First-principles data

According to harmonic transition-state theory on RPBE//rev-vdW-DF2, I loss from SiH2I2* to give SiH2I* and I* on the Si-terminated (111) facet of NiSi2 already carrying 8.7 Cl adatoms per nm² (surface cell area 1.15 nm²) (remark: the surface itself rearranges; the barrier may be too high, as the path starts above the reactants' lowest state; the layer rearranges into a higher form than its reference, and a lower one may exist; the reactant is unbound in this method, so this means little) has a log10 of the forward rate constant in s⁻¹ (200 °C) of -30.2, a log10 of the forward rate constant in s⁻¹ (300 °C) of -22.9 and a log10 of the forward rate constant in s⁻¹ (400 °C) of -17.8.
At the PBEsol (partly with r2SCAN force constants) + T-matrix level, a Be-for-Al substitution in corundum (Al2O3) (defect charge +3, Be relaxes away from the ideal site) (remark: not checked against measurements; the defect's scattering is probably a little low; a charged defect's resonance can depend on the cell's size) shows a lowest resonant phonon-scattering frequency (sharp or broad, from the scattering phase shifts) of 4.4 THz.
According to DD-r2SCAN, interstitial W in monoclinic HfO2 (total magnetic moment 0 μB for q = 0 and 1 μB for q = -1) (remark: the spin is unsure; a lower electronic state was found; the host also self-traps holes; such values missed their lab check) has an emission width at 0 K (hole capture at charge -1) of 0.39 eV.
At the r²SCAN level, Cl at the Σ13 (31-40)[0001] symmetric tilt grain boundary in hcp Ru (substituting on the most compressed Ru site, one solute atom per 0.83 nm²) (remark: this method missed its lab check) shows a segregation energy from a substitutional site in bulk Ru (negative if bound) of -1.68 eV.
At the RPBE level, tetragonal MgF2 (P42/mnm) (rutile-type lattice, shear plane (010), shear direction [001], with relaxation of all other stresses) shows a true shear stress (at 35.9% shear strain) of 11.0 GPa, a true shear stress (at 36.8% shear strain) of 10.5 GPa and a true shear stress (at 38.5% shear strain) of 8.92 GPa.
According to HSE06 ΔSCF on r2SCAN+rVV10 geometries, a Hf atom (in C6H18HfN3; bonded to 3 N, and to 2 N of the surface) of the adsorbed product of the step N-H* + Hf(NMe2)4 → N-Hf(NMe2)3* + HNMe2 on GaN(10-10) with 1 ML of NH2 on Ga and 1 ML of H on N (1 ML = one per top-layer atom of that element) (coverage 1.01 × 10¹⁴ cm⁻²) (remark: not checked against measurements; the product may have lower forms; less sure for a transition metal in a compound) has a core-level Hf 4f7/2 binding-energy shift (relative to Hf bonded to 4 N in gaseous Hf(NMe2)4) of -1.15 eV.
According to RPBE, an O vacancy adjacent to the Si(001)/SiO2 interface in model 3 (0.9 Å into the Si from interface 1, total charge 0, reaction: Si-Si + H2 → Si-H + H-Si) (remark: one path at one site in one model; not checked against measurements) has a forward barrier of 1.54 eV, a reverse barrier of 1.76 eV and a reaction energy (final less initial state) of -0.23 eV.
According to r2SCAN+rVV10, the reaction In-O + HCl → In-Cl + H-O of one molecule with one In-O bond in InGaZnO4 in non-crystalline form (at one 2.09 Å bond picked as typical, with the attacked In bonded to 5 O, and the leaving O to 1 Ga, 1 Zn and 1 In at angles of 102° and 137° to the bond, in the product) (remark: a learned potential made the glass; other bonds change too; the molecule falls apart with no barrier; the attacked bond doesn't fully break) has a Bader charge of the attacked In of 1.89 e, a Bader charge of the leaving O of -1.32 e, a Bader charge of the molecule's Cl of -0.66 e and a Bader charge of the transferred H of 0.64 e.
According to binary-encounter-Bethe (BEB) theory on G0W0 levels//ωB97X-D3(BJ), gaseous Se(NMe2)(OH) (name: (dimethylamido)(hydroxo)selenium) (remark: not checked against measurements) has a total electron-impact ionization cross section at 10 eV of 0.347 Å², a total electron-impact ionization cross section at 12 eV of 1.08 Å², a total electron-impact ionization cross section at 15 eV of 2.51 Å², a total electron-impact ionization cross section at 20 eV of 5.62 Å², a total electron-impact ionization cross section at 30 eV of 10.2 Å² and a total electron-impact ionization cross section at 50 eV of 13.9 Å².
At the r²SCAN level, a defect pair of a Ge-for-Zr substitution and an Al-for-Zr substitution in monoclinic ZrO2 (P21/c) (charge state -3) (remark: such values missed their lab check, which had only other elements) shows an initial-state Zr 3d binding-energy shift from the perfect crystal (one atom 2.8 Å from the defect's centre) of -0.73 eV.
According to HSE06 on r2SCAN geometries, an In atom (bonded to 4 O and 1 H; to 5 O without the defect; 1.84 Å from the defect) at an O vacancy holding one H (charge +1; as H on metal; the missing O was bonded to 2 In and 1 Ga; nearest metals In at 1.9 Å, Ga at 2.0 Å, In at 2.5 Å, In at 3.4 Å and In at 3.4 Å) in amorphous ternary oxide containing indium and gallium in a mole ratio of 2 to 1 (remark: such values missed their lab check, which had only other elements; a learned potential made the glass) has a quadrupole coupling C_Q of ¹¹⁵In of -293 MHz.
According to r²SCAN, N on B's site in BN (F-43m) (net spin 1 μB at charge -1 and 0 μB at charge -2, in a metastable form at charge -1) has a mass-weighted displacement ΔQ between the charge states (-1/-2) of 0.94 amu^½ Å and a largest displacement of an atom between the charge states (-1/-2) of 0.16 Å.
According to r²SCAN, a La-for-Sn substitution in tetragonal Zn2SnO4 (P4122) (remark: the spin is unsure) has a unpaired electrons (charge 0) of 1 and a unpaired electrons (charge -1) of 0.0.
At the ωB97M-V/SMD//B3LYP-D4 level, the Si-O bond-breaking step in wet etching of a silylated oxide or low-k film by aqueous OH⁻ (cluster model Si(OH)3-OSi(CH3)3) (3 additional explicit water molecules, 1 M etchant, associative mechanism) (remark: this method missed its lab check; the change with temperature is unreliable) shows a Gibbs energy barrier at 80 °C (largest rise from the reactants or any minimum reached first) of 52.9 kJ/mol and a log10 of the Eyring rate per bond in s⁻¹ (80 °C, 1 mol/L of etchant) of 5.0.
At the r²SCAN level, an O atom (bonded to 1 Ga and 3 Zn; 3.87 Å from the defect) at an O vacancy holding one H (charge +1; as H on metal; the missing O was bonded to 4 Zn; nearest metals Zn at 1.9 Å, Zn at 2.0 Å, Zn at 2.0 Å, Zn at 2.4 Å and Zn at 3.1 Å) in amorphous ternary oxide containing gallium and zinc in a mole ratio of 1 to 5 (remark: not checked against measurements; a learned potential made the glass; without the cell's charged background, about 0.2 eV higher per unit of positive charge; with the core hole its sign may differ) shows an initial-state O 1s binding-energy shift (relative to its element's mean in the defect-free film) of 0.02 eV and an initial-state O 1s binding-energy shift (relative to the same atom without the defect) of -0.15 eV.
According to rev-vdW-DF2, the reaction Al(CH3CH(CH2)CH3)3I* → Al(CH3CH(CH2)CH3)2I* + CH3CH(CH2)CH3* on Al/Cu-terminated θ-CuAl2(101) (remark: this method missed its lab check; an earlier saddle may be higher; only an estimate, as no saddle converged) has an activation barrier from the adsorbed reactant of 0.35 eV.
According to rev-vdW-DF2 with HSE06 band edges, a H-for-As substitution in luzonite Ga0.75Al0.25As (P-43m) (ordered compound, μi set to the pure elements) (remark: not checked against measurements) has a formation energy with Fermi level in mid gap of 2.78 eV and a most stable charge with Fermi level in mid gap of 0.00 e.
According to rev-vdW-DF2, NH_ad on the CoAl(110) facet terminated by both Al and Co and already bearing AlCl at a surface density of 6.6 nm⁻² (surface cell area 0.91 nm²) has a net Bader charge on the adsorbate of -1.06 e, a work function change on adsorption of -0.12 eV and a highest harmonic wavenumber of the adsorbate of 3423 cm-1.
According to HSE06, interstitial Si near the interface of Si4O5N2 on Si(001) (1.2 Å into the Si from interface 1, bonded to 1 N + 1 O + 1 Si at charge +2, bonded to 1 N + 3 Si at charge 0) (remark: one site in one model) has a net spin moment (charge state 0) of 0.00 μB, a length of the Si atom's shortest bond, to N (charge state 0) of 1.755 Å and an intrinsic atomic orbital (IAO) charge of the Si atom (charge state 0) of 0.32 e.
At the HSE06 (relaxed in HSE06) level, hydrogen interstitial defect in a-In-Sn-O, In/Sn = 9/1 (sample #4, 153 atoms) (remark: a learned potential made the glass; the activation energy is too high, to judge by measurements on In-Ga-Zn oxides) shows a long-range migration barrier from the deepest site (charge +1) of 1.14 eV.
According to PBEsol, an isolated Ir adatom on a 1T-HfS2 monolayer (remark: the same calculation in r2SCAN+rVV10 missed its lab check on barriers) has a hopping diffusion barrier in the easiest direction of 0.613 eV.
At the r2SCAN with semicore states level, an In atom (bonded to 5 O at 2.11 to 2.22 Å) in amorphous ternary oxide containing indium and zinc in a mole ratio of 5 to 1 (defect-free, melt-quenched sample 7) (remark: such values missed their lab check, which had only other elements; a learned potential made the glass) shows a quadrupole coupling C_Q of ¹¹⁵In of 131 MHz.
According to ωB97X-D3(BJ), the gas-phase silylation Ti(N(CH3)2)2Cl2 + Si2H6 → Ti(N(CH3)2)(SiH3)Cl2 + SiH3N(CH3)2 has a Ti-Si distance (new bond in the first product) of 2.51 Å, a Ti-Si Mayer bond order (new bond in the first product) of 0.96, a Hirshfeld charge on the Ti in the first product of 0.37 e, a Si-N distance (new bond in the second product) of 1.72 Å, a Si-N Mayer bond order (new bond in the second product) of 1.11 and a Hirshfeld charge on the Si in the second product of 0.34 e.
At the PBEsol level, interstitial P in MgO (charge state -1) shows a distance from P to O (the nearest O) of 1.64 Å, a stretching force constant between P and O (the nearest O) of 27.9 eV/Å², a distance from P to Mg (the 3 nearest Mg) of 2.22 Å, a stretching force constant between P and Mg (the 3 nearest Mg) of 13.0 eV/Å², a distance from P to Mg (the 4th to 6th nearest Mg) of 2.40 Å and a stretching force constant between P and Mg (the 4th to 6th nearest Mg) of 5.1 eV/Å².